| compound | case | functional | remark | result |
|---|---|---|---|---|
| an isolated pair of neutral B and Tl atoms | lowest electronic state found, relative to the separate atoms | scalar-relativistic ωB97M-V | not checked against measurements; lacks spin-orbit coupling, which matters here | potential energy of interaction with the atoms 1.4 Å apart 8.843 eV; potential energy of interaction with the atoms 1.5 Å apart 5.230 eV; potential energy of interaction with the atoms 1.6 Å apart 2.805 eV; potential energy of interaction with the atoms 1.8 Å apart 0.139 eV; potential energy of interaction with the atoms 2 Å apart -0.931 eV |
| initially bare wurtzite ZnO(10-10), after replacing 8.9 O per nm² by S | 1.34 nm² cell | r²SCAN+rVV10 | a rebuilt layer, which a real surface needn't reach | Bader charge before modification (mean), lifted surface Zn bonded to 2 added S 1.29 e; final mean Bader charge on lifted surface Zn with 2 bonds to added S 1.04 e; Zn–O bond length before modification, averaged over the intact back bonds of raised surface Zn bonded to 2 added S 1.907 Å; ⟨d(Zn–O)⟩ after modification (unbroken back bonds, lifted surface Zn bound to 2 added S) 1.843 Å |